Formula  Case  Method  d$_{min}$(H_ads-Mg_surf) [Å]  Largest change in Si–Si bond distance upon adsorption [Å]  Maximum adsorption-induced Si–H bond length change [Å]
Si$_{2}$H$_{6}$ on an initially clean (100) surface of MgO  coverage 0.71 per nm², intact  r²SCAN+rVV10  2.42  -0.003  0.003